Sc_Sr in tetragonal SrCu₂B₂O₆ (I4/mcm) (1 in every 4 substituted) was studied in r2SCAN (remark: not the ground state), where its substitution energy equals 0.3 eV.

C_As (site 3 of 4) in triclinic Ga₄Al₃As₄Sb₃ (P1) (1 in every 8 substituted) was studied in PBEsol+D3 (remark: doubtful: it includes the strain energy of another functional's geometry), where its substitution energy equals 2.4 eV.

Within GAM, P_O (1-fold site) in orthorhombic Bi₂TiO₅ (Cmc2₁) (1 in every 20 substituted) (remark: doubtful: it includes the strain energy of another functional's geometry) is found to have a substitution energy of 5.4 eV.

Sb substituting for S (site 1 of 4) in Hf2ZrNbS8 (P-3m1) (1 in 24) was studied in r²SCAN+D3(BJ), where its substitution energy equals 3.5 eV.

H_O in rhombohedral LaAlO₃ (1 in every 24 substituted) was studied in PBEsol, where its substitution energy equals 6.2 eV.

Cl_F in tetragonal K₂PdF₄ (P4/mmm) (1 in every 16 substituted) was studied in SevenNet-l3i5 (machine-learned potential), where its substitution energy equals 1.6 eV.

Within SG4, Ir_Pt in orthorhombic HfPtSi (Pnma) (1 in every 8 substituted) (remark: doubtful: it includes the strain energy of another functional's geometry) is found to have a substitution energy of 0.1 eV.

Within HSE06, P_S (next to 1 Mn and 2 Ni) in a sheet of MnNiS₄ (1 in every 24 substituted) (remark: doubtful: it includes the strain energy of another functional's geometry) is found to have a substitution energy of 1.0 eV.

Pd_Si (site 2 of 2) in monoclinic SiSe₂ (P2₁/c) (1 in every 8 substituted) was studied in PBEsol (remark: doubtful: it includes the strain energy of another functional's geometry), where its substitution energy equals 1.9 eV.

Si_Ga in tetragonal TaV₂Ga (P4/mmm) (1 in every 8 substituted) was studied in PET-MAD-S 1.6 (machine-learned potential), where its substitution energy equals -0.6 eV.

Within rMS-RPBEl, Cd_Sc in orthorhombic LaScO₃ (1 in every 8 substituted) (remark: doubtful: it includes the strain energy of another functional's geometry) is found to have a substitution energy of 8.2 eV.

Within mBEEF, As_O in rutile IrO₂ (1 in every 16 substituted) (remark: doubtful: it includes the strain energy of another functional's geometry) is found to have a substitution energy of 3.9 eV.

Sn_Ga in tetragonal Ga₂Se₅ (I4/m) (1 in every 8 substituted) was studied in OFR2 (remark: doubtful: it includes the strain energy of another functional's geometry), where its substitution energy equals 1.5 eV.

Within SOGGA, Au substituting for Cu in La3Cu4Al4 (I-42m) (1 in 12) (remark: doubtful: it includes the strain energy of another functional's geometry) is found to have a substitution energy of -1.0 eV.

Within r²SCAN+SOC, Cd_Zn in tetragonal MgAuZn₂ (I4/mmm) (1 in every 16 substituted) (remark: doubtful: it includes the strain energy of another functional's geometry) is found to have a substitution energy of 0.3 eV.

Ti_Cu in chalcopyrite CuAlS₂ (1 in every 8 substituted) was studied in LDA (remark: doubtful: it includes the strain energy of another functional's geometry), where its substitution energy equals 1.4 eV.